Formula; Symmetry; System; Method; Remark; Result; measured
orthorhombic ordered Mg0.5Zn0.5F2; #65; In_Zn, 1 in 4; PW91; doubtful: the moment doesn't fit the electron count, so bands are partly filled on this k-mesh; "theoretical largest eigenvalue gap in the neighborhood of the Fermi level 3.615 eV; theoretical gap between the highest occupied and lowest unoccupied levels 0.000 eV"; -
Mg2GeSiN4; Pc; -; PET-MAD-S 1.6+D3(BJ) (machine-learned potential); -; E_f -1.13 eV/atom; -
rhombohedral AlBAs2 (11-20); #160; 3.7 Å film; PET-OMat-S (machine-learned potential); -; specific surface energy 0.44 J/m2; -
orthorhombic zinc silicate (010); #55; 9.4 Å film; PBE0; -; theoretical bandgap 4.59 eV; bulk Zn2SiO4 (willemite, R-3): band gap 5.4 eV
Zr4Al2CO; P-3m1; neutral Al vacancy, 32-atom cell; PBEsol; -; density of states N(E) averaged over approximately E_F ± 0.4 eV 0.518 states/eV per atom; -
tetragonal SnSi2Ge3 (100); #119; 4.0 Å film, hydrogen-capped; PBE; -; surface formation energy with respect to the bulk and H2 molecules 0.151 J/m2; -
orthorhombic MoW2 (010); #65; 4.8 Å film; PBE; -; "mean nearest-neighbor separation 2.676 Å; z_max − z_min of the slab's atomic positions 3.031 Å; shortest interatomic distance d_min 2.660 Å"; -
GaAlSe3; Cc; (010) surface, 6.8 Å film; HSE06@PBE; -; IP 6.21 eV; -
monoclinic Sn3Ge3SeS2Te3; #8; -; PBEsol; -; E_f -0.26 eV/atom; -
In2SeS; R3m; sheet, 3 layers; r2SCAN+D3(BJ); -; theoretical bandgap 1.34 eV; -
2H-AgGaO2; P63/mmc; neutral Ga vacancy, 32-atom cell; PBE; -; "mean radial shift ⟨Δr⟩ of the defect's first neighbours (negative if inward) 0.144 Å; largest displacement of a host atom 0.146 Å"; -
orthorhombic ordered Mg0.5Zn0.5O; #26; Ag_Zn, 1 in 8; PBEsol; -; "lattice parameter along the a axis 3.279 Å; b-axis lattice constant 5.666 Å; c 5.184 Å; average distance from the dopant site to its 4 nearest neighbors 2.194 Å; ΔV/V (per-atom volumes) 1.786 %"; -
cubic ordered InSb0.75As0.25; #215; neutral V_As, 32-atom cell; PBEsol; doubtful; "total spin moment m_s of the cell 0.493 Bohr magnetons; largest atomic spin magnetic moment 0.023 Bohr magnetons"; -
monoclinic ordered Hf0.5Ti0.5S2; #10; free-standing 2D crystal, 2 layers; LDA; -; electron affinity (EA) 5.93 eV; -
CuPt-ordered Ga2PAs; R3m; (11-20) surface, 3.9 Å film; WC; -; specific surface energy 0.61 J/m2; -
NbMoB4; P6/mmm; (11-20) surface, 9.2 Å film; PBE; -; vacuum work function 5.24 eV; -